Computed values

## Rb2SnBr4 (P4/mmm)
r²SCAN+rVV10 results
heat of formation: -1.36 eV/atom

## AgBiHgI6 (C2)
r²SCAN+rVV10 results
density ρ: 6.34 g/cm3
signed distance to the hull of all other phases (positive above): 13 meV/atom
E_coh: 2.07 eV/atom

## TaVP (I4/mmm)
DFT-PBEsol results
density ρ: 10.62 g/cm3
density of states at the Fermi level: 0.59 per eV per atom

## K2SiTe3 (P-1)
r²SCAN+rVV10 results
cell volume per atom: 36.9 Å3/atom

## Ba2PtTe (Fm-3m)
DFT (r2SCAN) results
heat of formation: -1.29 eV/atom

## AgBr8 (C2/m)
vdW-DF3-opt2 results
magnetic moment per atom: 0.00 μB/atom

## Mg3Ga (I4/mmm)
DFT (r2SCAN) results
magnetic moment per atom: 0.00 μB/atom

## Hf2CN (R-3m)
linear response in PBEsol results
electron-phonon coupling strength: 0.42